Simulation summary

Q: What does r²SCAN give for the (110) surface of tetragonal ZnCa2N2 [I4/mmm, #139] (terminated by ZnCa2N2 over ZnCa2N2)?
A: The surface energy γ is 0.69 J m⁻².

Q: What does HSE06 give for the (201) surface of beta-ZrBaF6 (terminated by 4 F over 2 F, from the bulk band edges)?
A: The electron affinity χ is 1.39 eV.

Q: What does r²SCAN give for the (100) surface of cubic W3TiN4 [Pm-3m, #221] (terminated by TiWN2 over W2N2)?
A: The work function Φ is 3.58 eV.

Q: What does r2SCAN with HSE06 band edges give for a Mg-for-Y substitution in chernovite (YAsO4) (remark: further charges may be stable)?
A: The acceptor ionization energy (0/-) is 1.50 eV and the acceptor level (0/-) below E_c is 4.61 eV.

Q: What does r2SCAN+rVV10 with HSE06 band edges give for a Sn-for-Sb substitution in rhombohedral GeSb2Te4 [R3m, #160] (3a site at x = 0, y = 0, z = 0.57, growth conditions giving the lowest defect formation energy)?
A: The defect formation energy with E_F halfway between the VBM and CBM is -0.29 eV.

Q: What does HSE06 give for a F-for-Te substitution in tetragonal Al2TeSe2 [I41md, #109]?
A: The donor level (+/0) above E_v is 1.60 eV, the donor ionization energy (+/0) is 1.69 eV, the acceptor ionization energy (0/-) is 1.98 eV, the acceptor level (0/-) below E_c is 1.31 eV, the transition level (-/3-) above E_v is 2.90 eV and the transition level (-/3-) below E_c is 0.39 eV.

Task: estimate the r2SCAN on a learned potential's paths result for V_{B} migration in tetragonal TaB2 [I41/amd, #141] (path: the easiest that leads in all three directions).
Answer: migration barrier E_m for 3D percolation 1.48 eV

Q: What does HSE06 give for a vacancy of Be next to a vacancy of Be in wurtzite BeO [P63mc] (remark: v_Be–v_Be can rearrange into a lower defect; another spin is within 0.1 eV)?
A: The magnetic moment (q = -1) is 3 Bohr magnetons.

Q: What does r2SCAN with HSE06 band edges give for a Mg-for-In substitution in monoclinic InCaF5 [C2/c, #15] (remark: further charges may be stable)?
A: The acceptor ionization energy (0/-) is 3.40 eV and the acceptor level (0/-) below E_c is 3.97 eV.

Q: What does HSE06 give for a Zn-for-Ga substitution next to a vacancy on the Ga sublattice in zinc-blende GaP [F-43m, #216] (remark: Zn_Ga–v_Ga can rearrange into a lower defect)?
A: The magnetic moment (q = -3) is 1 Bohr magnetons and the magnetic moment (q = -4) is 0 Bohr magnetons.

Q: What does r²SCAN give for a neutral vacancy on the Rh sublattice in hexagonal In5RhLa3 [P-62m, #189] (Rh-rich conditions)?
A: The formation energy before geometry optimization is 2.00 eV and the change in total magnetization is 0.0 Bohr magnetons.

Q: What does r²SCAN give for the (100) surface of Pd2ZrGa [Fm-3m] (ending in 2 Pd over ZrGa)?
A: The work function Φ is 4.53 eV.